{"formula": "Sc3Zn4Ge4", "sg": "C2/m", "xc": "DFT (r2SCAN)", "density of states at the Fermi level [per eV per atom]": 0.29}